First-principles data

| compound | symmetry | method | density of states within about 0.2 eV of the Fermi level [states/eV per atom] | mean Fermi velocity [10⁵ m/s] | shear modulus (Hill average) [GPa] | Young's modulus (Hill average) [GPa] | Poisson's ratio (Hill average) | longitudinal speed of sound in a polycrystal [km/s] |
|---|---|---|---|---|---|---|---|---|
| Ag2Si | Immm | PBEsol | 0.276 | 9.179 | 21.80 | 61.54 | 0.411 | 4.146 |